Simulation summary

Fe2Ni5 (C2/m), +1.5% biaxial strain parallel to (001) / DFT (PBEsol) / magnetization M: 1.18 μB per atom
Sc3V3Tl2C2 (P-4m2), ε_biax = +1% in the (110) plane, all other strains zero / DFT (PBE) / magnetization M: 0.31 μB per atom
FeTaO4 (P2_1/c), uniaxial [100] strain of +1.2% / DFT (PBE) / magnetization M: 0.00 μB per atom
CsRbCoF4 (Pnma) / r2SCAN meta-GGA / magnetization M: 0.43 μB per atom
IrLi3N (Pm-3m) / DFT (PBEsol) / magnetization M: 0.26 μB per atom
hcp Ni (P6_3/mmc) / DFT (PBE) / magnetization M: 0.65 μB per atom; vs measured: Ni (Fm-3m): saturation moment per atom = 0.6 μB (bulk value)
Ni2RuGe (Fm-3m) / DFT (PBE) (remark: doubtful) / magnetization M: 0.09 μB per atom
BaMn2P2 (P-3m1) / DFT-LDA / magnetization M: 0.57 μB per atom